DFT results

When a substitutional fluorine impurity in C (space group Fd3̄m) is calculated with r2SCAN, the r_min(F–C), charge state q = 0 is 1.37 Å and the magnitude of the F displacement from its lattice site for defect charge 0 is 0.41 Å.